| compound | symmetry | case | theory | remark | result |
|---|---|---|---|---|---|
| interstitial H in amorphous In-Ga-O with an In/Ga atomic ratio of 3/1 | - | realization no. 8 of the 180-atom cell | HISS + transition-state theory with r2SCAN prefactors | a learned potential made the glass; the activation energy is too high, to judge by measurements | log10 of the defect diffusion coefficient in cm²/s for charge state +1 at 100 °C -22.4; log10 of the defect diffusion coefficient in cm²/s for charge state +1 at 200 °C -18.0 |
| Si₄O₅N₂ on (001) silicon | - | O atom (bonded to 2 Si at 1.63 to 1.64 Å with an angle of 130°; 0.2 Å from the defect's centre; 3.2 Å into the amorphous Si4O5N2 from the interface) at an N vacancy (charge 0; spin moment 1 μB; 3.0 Å into the amorphous Si4O5N2 from the interface) in a stack | HSE06 ΔSCF | atoms' shifts narrowly missed their lab check; one small model of the interface; the mean of any spin-split line; atoms move off their sites | change in the same atom's O 1s binding energy on introducing the defect 0.24 eV |
| Si-graphene system (single atom, defect-free sheet, no substrate) | - | at the penetration transition state | HSE06-D3(BJ) on r2SCAN+rVV10 geometries | bonds of the sheet break open | largest antiparallel local magnetic moment (magnitude, within the PAW sphere) 0.19 Bohr magnetons; μ_max (PAW sphere) 0.36 Bohr magnetons |
| cubic GaAs | - | Ta in an interstitial position, charge +2, spin 3/2, about Td symmetry, nucleus: Ga with 4 As at 2.37 to 2.54 Å and 1 Ta at 2.68 Å, 2.68 Å from the atom with the most spin, mean of 4 alike | r2SCAN on HSE06 geometries | the isotropic part lacks core polarization; in a test radical the isotropic part was over 25% off the all-electron value | isotropic hf interaction constant a of ⁶⁹Ga -23.9 MHz; ⁶⁹Ga anisotropic hyperfine parameter b (A∥ = a + 2b) 3.04 MHz |
| In-Zn-O in the amorphous phase (In:Zn at. ratio 2:1) | - | Zn atom (bonded to 4 O; 2.62 Å from the defect) at interstitial H (charge +1; as a hydroxyl; nearest metals In at 2.6 Å, Zn at 2.6 Å, In at 2.7 Å, In at 2.7 Å and In at 3.0 Å) | LAK on r2SCAN geometries | such values missed their lab check; a learned potential made the glass; includes a lasting rearrangement of the glass | C_Q(⁶⁷Zn) 41.2 MHz |
| Ir(111) with no preadsorbed species | - | band of the rock of CH3 bonded to C (mixed with the twist of CH2 bonded to C and Ir; the higher in wavenumber of 2 such; one mode per cell) at the reacting site before the step Et* + H* → C2H6 (earlier: C2H6 dissociates at a bond to H), cell area 1.0 nm² | r2SCAN+rVV10 | - | fraction of the band's vibrational character from the assigned motion 44 % |
| thermal ALD of Ti5Si3 on Si/Ti-terminated Ti5Si3(0001) from Ti(N(CH3)2)2Cl2, then SiH3Cl | - | doses: 10 Pa for 2 s then 100 Pa for 10 s, with 5 s purges | a mean-field microkinetic model on r2SCAN+rVV10//rev-vdW-DF2 (worse than guessing on published processes) | this model missed its lab check; growth from the precursor alone may be false; the model has no sink for the precursor's carbon, so any that stays limits growth; no growth of Ti5Si3; that may be false, as this functional puts deposition too far uphill; not yet steady | net GPC (Si, 200 °C) 0.14 atoms/nm²; net GPC (Ti, 200 °C) 0.067 atoms/nm² |
| a-In–Ga–Zn–O with cation ratio In:Ga:Zn = 4:2:3 | - | O atom (bonded to 1 In, 1 Ga and 1 Zn; 2.75 Å from the defect) at an O vacancy with one H 3.5 Å away (charge -1; as H on metal; the missing O was bonded to 3 In and 1 Zn; the metals nearest to the vacant site are In at 1.9 Å, In at 2.2 Å, In at 2.2 Å, In at 2.4 Å and Zn at 2.9 Å) | HSE06 on r2SCAN geometries | such values missed their lab check; a learned potential made the glass; it may ionize in a larger cell; metals trap two of the electrons, and in HSE06 such forms are almost never as stable as charge +1 | C_Q (e²qQ/h) of ¹⁷O 5.06 MHz |
| ordered Mg₀.₂₅Zn₀.₇₅Se | P4̄3m | P substituting for Zn, chemically ordered alloy | r2SCAN with HSE06 band edges | a charge may not be stable; the host's gap may be too narrow | ε(2+/+) − Ev 0.46 eV; Ec − ε(2+/+) 2.18 eV |
| low quartz (SiO₂) | - | P substituting for Si next to the O self-interstitial, spin magnetic moments of 1 and 0 μB in charge states 0 and -1, respectively, metastable in charge state 0 | r²SCAN | one vibration describes it poorly; from an extrapolated curve; such values missed their lab check | Huang–Rhys factor S for relaxation in charge state 0 from the geometry of charge state -1 48 |
| O3≡Si• dangling bond near the SiO₂/Si₀.₅Ge₀.₅(001) interface, with the Si₀.₅Ge₀.₅ pseudomorphically strained to Si | - | 3.6 Å into the amorphous SiO2 from interface 2, total charge 0, reaction: Si-H + H2O → Si-OH + H2 | HISS | one path at one site in one model; an end point may not be fully relaxed; not checked against measurements | Ea (forward) 1.70 eV |
| an NbOI2-type monolayer of TaOFCl (F above, Cl below) | - | relaxed from a polar start | PBEsol with spin-orbit coupling | not checked against measurements; it has no polar well | calculated energy gap 0.42 eV |
| In-Ga-O in the amorphous phase (In:Ga at. ratio 2:1) | - | Ga atom (bonded to 5 O at 1.88 to 2.02 Å), defect-free, melt-quenched sample 6 | HSE06 on r2SCAN geometries | such values missed their lab check; a learned potential made the glass | ⁷¹Ga quadrupole coupling C_Q (eQV_zz/h) 8.7 MHz |
| monoclinic HfO₂ | P2₁/c | Al substituting for Hf next to Ta substituting for Hf, charge -1, spin 1/2, about C1 symmetry, nucleus: O with 1 Ta at 2.02 Å and 2 Hf at 2.09 to 2.12 Å, 2.02 Å from the atom with the most spin | PBEsol on HSE06 geometries | - | Fermi contact hyperfine coupling a_iso of ¹⁷O 3.39 MHz; axial component of the ¹⁷O hyperfine tensor, (A∥ − A_iso)/2 -2.57 MHz; ¹⁷O quadrupolar coupling constant CQ -1.31 MHz; Voronoi atomic spin population ρ 0.026 electrons |
| α-Al2O3 | R-3c | Ca on Al's site, charge 0, spin 1/2, about C1 symmetry, nucleus: Al with 6 O at 1.84 to 2.00 Å, 1.87 Å from the atom with the most spin | HSE | the sign means little, as η is near 1 | quadrupole coupling constant CQ(²⁷Al) -2.25 MHz; η_EFG 0.93 |
| TaN | P6̄m2 | freestanding (0001) thin film (t = 1.3 nm), 9 atomic layers thick, Ta-terminated top and bottom, top side covered with 6.7 ordered N adatoms per nm², current in the [11̄00] direction at 300 K | RPBE on rescaled r2SCAN geometries | not checked against measurements; a slightly lower magnetic state may exist | ballistic electrical conductance per unit width with a rigid -0.2 eV shift of the Fermi level 8.31 G₀/nm; ballistic electrical conductance per unit width with a rigid -0.1 eV shift of the Fermi level 7.94 G₀/nm; ballistic electrical conductance per unit width with a rigid +0.1 eV shift of the Fermi level 6.28 G₀/nm; ballistic electrical conductance per unit width with a rigid +0.2 eV shift of the Fermi level 5.78 G₀/nm |
| Mo₃Si | Pm3̄n | Zr substituting for Si | r²SCAN | - | Zr Bader charge 1.19 e; Zr site moment, m(Zr) 0 Bohr magnetons; V_rel 10.9 Å^3; d_min(Zr-Mo) 2.81 Å |
| Si₃H₈ on Si-terminated CoSi₂(111) with 3.4 acac nm⁻² preadsorbed | - | 1.49 nm² cell, acac: acetylacetonate | rev-vdW-DF2 | this method missed its lab check on clean surfaces; the layer has a lower arrangement that the search missed | binding energy to the surface (negative if bound) -0.35 eV |
| H_i near the SiO₂/Al₀.₂₅Ga₀.₇₅N interface, both polar faces of Al₀.₂₅Ga₀.₇₅N | - | 1.5 Å into the amorphous SiO2 from interface 1, the metal face, (0001), of Al0.25Ga0.75N against SiO2, bonded to 1 O at charge +1, bonded to 1 Ga at charge -1, Fermi level at the VBM of Al0.25Ga0.75N, against H2 molecules | r²SCAN | one site in one model; not checked against measurements | ΔEf, charge state +1 -1.80 eV; ΔEf, charge state -1 2.00 eV |
| AlN(101̄0) with each surface Al terminated by one F and each surface N by one H | - | etch step *Al + *NH + HF(g) + H2O(g) → *Al-F + *NH-H + H2O(g) (HF splitting its H-F bond over Al and NH, with H2O as the proton's relay), 0.93 nm² surface cell | HSE06-D3(BJ)//r2SCAN+rVV10 | the saddle covers only a later part of the step | calculated electronic gap of the thin slab model at the TS geometry, counting surface states 6.01 eV |
| a-In–Ga–Zn–O with cation ratio In:Ga:Zn = 1:3:2 | - | O atom (bonded to 1 In, 1 Ga and 2 Zn; 3.50 Å from the defect) at an O vacancy holding one H (charge +1; as H on metal; the missing O was bonded to 2 In, 1 Ga and 1 Zn; nearest metals In at 2.0 Å, Zn at 2.1 Å, In at 2.4 Å, Ga at 3.0 Å and Ga at 3.3 Å) | LAK on r2SCAN geometries | such values missed their lab check; a learned potential made the glass | C_Q (e²qQ/h) of ¹⁷O -2.58 MHz |
| bare (111)-oriented palladium surface | - | ordered monolayer of the amine C6H7N (R-NH2 → RNH2*, R = phenyl), 5.09 molecules per square nanometre, with 2 in the computational cell | rev-vdW-DF2 | r2SCAN+rVV10's magnetism here may be an artefact; not every molecule is bonded to the surface; without spin, though the layer may be magnetic | avg. no. of bonds to substrate 0.5 per molecule; adsorbate–substrate bond distance r(N–Pd) 2.17 Å |
| OH⁻ attack on a Zn(OH)(H₂O)₂-SeH cluster representing ZnSe with Zn–Se bond rupture in aqueous medium | - | 1 M etchant, +3 explicit H2O, hydrolytic cleavage | ωB97M-V/SMD//B3LYP-D4 | this method missed its lab check; the metal has fewer neighbors than in many solids, so may react far more easily than its film; the metal may hold too few waters; ωB97M-V's barriers on metals are below measured ones | overall free-energy barrier ΔG‡ (25 °C, largest climb from the reactants or any earlier minimum) 41.0 kJ mol⁻¹; log₁₀(k_TST/s⁻¹) per bond (25 °C, [etchant] = 1 M) 5.6 |
| m-ZrO₂ | - | Ni substituting for Zr, total spin moment of 2 μB in the -2 charge state and 1 μB in the -3 charge state | HSE | the carrier changes its orbital on the way; one vibration describes it poorly; such barriers missed their lab check, and real ones can be far lower | classical electron capture barrier at charge -2 from the configuration coordinate diagram 0.45 eV |